Calculated properties

CH2CH2OH adsorbate on Rh(111) precovered with acetylacetonate (acac) at an areal density of 1.9 nm⁻², 1.57 nm² cell, acac: acetylacetonate
functional: RPBE//rev-vdW-DF2
remark: the same calculation in rev-vdW-DF2 missed its lab check on clean surfaces
formation energy referenced to gas-phase CH4, H2O and H2: 2.77 eV

Ca- and Ta-codoped o-HfO2 (Pca2₁), Ca at 3.12% and Ta at 6.25% of the cation sublattice, σ = 0, one Hf29Ta2CaO64 SQS supercell, coherent polarization reversal with polar/spacer layer exchange
functional: LDA
remark: not checked against measurements
energy difference between the reversed and initial states at fixed dopant positions: 0.1 meV per formula unit
spontaneous polarization Ps (half the switched charge along c): 56.9 μC cm⁻²

reaction MoO2Cl2* + B* → MoO2Cl* + BCl* on Mo(321) precovered with 16.2 B per nm², slab area 1.11 × 10⁻¹⁴ cm² per cell
functional: RPBE//rev-vdW-DF2
remark: the barrier may be far too high, as the path may not begin at the reactant's lowest pose; the surface itself rearranges; the layer rearranges into a higher form than its reference, and a lower one may exist; the search may have missed a lower arrangement of the layer; the clean surface's value is doubtful
change in apparent activation energy relative to the clean surface, both measured from the gas phase: 2.61 eV

amorphous 10:1:1 indium-gallium-zinc oxide, O atom (bonded to 4 In; 3.16 Å from the defect) at two interstitial H from a split H2 (charge 0; as one H on metal and a hydroxyl; the metals nearest to either H are In at 1.9 Å, In at 2.0 Å, In at 2.5 Å, In at 2.6 Å and In at 2.7 Å)
functional: LAK on r2SCAN geometries
remark: such values missed their lab check; a learned potential made the glass
¹⁷O quadrupole coupling constant (C_Q): 2.27 MHz

gas-phase dissociative electron attachment e⁻ + Pt(CO)2(py) → Pt(CO)(py)⁻ + CO, py: pyridine
functional: r2SCAN-D4//ωB97X-D3(BJ)
remark: not checked against measurements
thermochemical reaction threshold ΔE(0 K): -0.06 eV

anatase TiO2(101) fluorinated to 10.3 F per nm², reaction Ti* + 4 F* + 2 HI(g) → Ti vacancy + TiF2I2(g) + 2 HF(g) at a top Ti atom (originally bonded to 4 O and 2 F), periodic surface cell, 1.16 nm² in area
functional: HSE06-D3(BJ)//r2SCAN+rVV10
remark: r2SCAN+rVV10 missed its lab check on which materials etch
energy of the overall reaction per atom removed: 4.11 eV

zircon-type hafnium orthosilicate, Au in an interstitial position (Au_i), at the lowest point of the migration energy curve
functional: r²SCAN
remark: not checked against measurements
minimum eigenvalue of the elastic dipole tensor P(q = +1), electron chemical potential at the VBM (positive for a defect that expands the host): 13.3 eV
intermediate principal value of the elastic dipole tensor (positive = expansive) for charge state +1, Fermi level at the VBM: 20.5 eV
maximum principal elastic dipole, charge +1, EF − E_VBM = 0 (positive for expansion): 25.5 eV

NbSi2 (niobium disilicide) in No. 180, isolated [0001] wire in vacuum, 0.48 nm in diameter,, 8 atoms/cell, cell formula Nb3Si5
functional: r²SCAN
broken-bond fraction of the ideal bulk-truncated structure (bulk bonds ≤ 3.14 Å): 57 %
fraction of atoms with CN < CN_bulk in the ideal bulk-truncated structure: 100 %